Computed values

## C6H16Cl4N4Pt (P21/c, no. 14)
r²SCAN+rVV10 shifted to the HSE06 gap results
principal refractive index at 589 nm (axis inclined 46° to c): 1.79
refractive index for 589 nm light polarised parallel to the b-axis: 1.84
real part of the refractive index at 589 nm with the electric field 40° off the a axis: 1.86

## Fr2Mn3Cl8 (C2/m, no. 12)
r²SCAN+U+rVV10 shifted to the HSE06 gap results
principal refractive index at 589 nm (axis inclined 17° to c): 1.72
refractive index for 589 nm light polarised parallel to the b-axis: 1.72
real part of the refractive index at 589 nm with the electric field 34° off the a axis: 1.73